## rs-MgO (16-f.u. supercell, 4 Mg replaced with Zn), single quasi-random supercell, zero stress
HSE06 on r2SCAN+rVV10 geometries results
remark: not checked against measurements
ΔE vs. 0.75 rocksalt MgO + 0.25 wurtzite ZnO: 62.0 meV per formula unit